First-principles data

When Ce3HfO8 [Pm-3m] is calculated with r2SCAN, the ΔEf is -3.68 eV/atom.

When tetragonal NbV3Mn6 [No. 123] is calculated with r2SCAN, the ΔEf is -0.13 eV/atom.

We ran r2SCAN on triclinic GaTa3N6 [No. 2] and found that its ΔEf is -1.00 eV/atom.

When Co3RhSi2 [P21/m] (no spin) is calculated with r2SCAN, the ΔEf is -0.36 eV/atom.